Calculated properties

Within r2SCAN meta-GGA, LaIr2PdAl4 (R-3m) is found to have a volume of 17.6 Å³/atom.

Within DFT-LDA, Pt substituting for Ge in Y5Ge3 (P63/mcm) (1 in 12) is found to have a density of states within about 0.4 eV of the Fermi level of 0.739 states/eV per atom.

A Re-for-Os substitution (Re_Os) in Y4OsBr4 (C2/c) (on 1 of 4 sublattice sites) was studied in DFT (PBEsol), where its substitution energy equals 0.69 eV.

Within DFT (PBEsol), Sn3Si6C (Imm2) is found to have a volume of 21.5 Å³/atom.

Within HISS, the (110) surface of CaScAu4 (P4/mmm) (10.1 Å film) is found to have a density of states within about 0.2 eV of the Fermi level of 0.408 states/eV per atom.

Within HSE06 hybrid DFT, a F-for-O substitution (F_O) in KPtO6I (P312) (on 1 of 18 sublattice sites) is found to have a lattice constant a of 5.195 Å, a lattice constant c of 6.051 Å, a mean distance from the doped site to its 2 nearest neighbours of 2.257 Å and a change in volume per atom of 2.023 %.

MgSc2Pt2 (P4/mbm) was studied in optPBE-vdW, where its density of states within about 0.4 eV of the Fermi level equals 0.749 states/eV per atom.

A neutral Al vacancy (V_Al) in InGa2AlO6 (R-3) (40-atom supercell) was studied in DFT (PBEsol), where its net spin moment of the cell equals 3 μB and its largest spin moment on one atom equals 0.264 μB.

A sheet of TlNbOBr4 (C2) (2 layers) was studied in HSEsol, where its ionization energy equals 7.15 eV.

The (101) surface of BaNiGe (P4/nmm) (11.3 Å film) was studied in r2SCAN meta-GGA, where its mean distance to the nearest neighbour equals 2.605 Å, its distance between the film's outermost nuclei equals 10.05 Å and its shortest distance between two atoms equals 2.280 Å.

Within HSE03, the (110) Ga2Al3N5 surface (I4/mmm) (8.2 Å thick film) is found to have an ionization energy of 5.00 eV.

A Cd-for-Bi substitution (Cd_Bi) in BiInO3 (Pnma) (on 1 of 8 sublattice sites) was studied in r2SCAN+D3(BJ)-ATM, where its net spin moment of the cell equals 1 μB and its largest spin moment on one atom equals 0.065 μB.